DFT results

K6Au2HgO2 (Fd-3m) / r²SCAN+rVV10 / density ρ: 4.75 g/cm³ / decomposition energy ΔEd (compound minus competing phases): 54 meV per atom / crystal binding energy relative to isolated atoms: 2.52 eV atom⁻¹ / DOS at EF: 0.02 per eV per atom
Ba31YO31N (C2/m) / PBEsol / density ρ: 6.14 g/cm³ / decomposition energy ΔEd (compound minus competing phases): 21 meV per atom